First-principles data

We ran mBEEF on a (0001) slab of Nb4W3 (thickness ≈ 13 Å, indexed as {111} in the underlying cubic cell, Mo substituted for the outermost W) and found that its calculated Eg is 0.00 eV.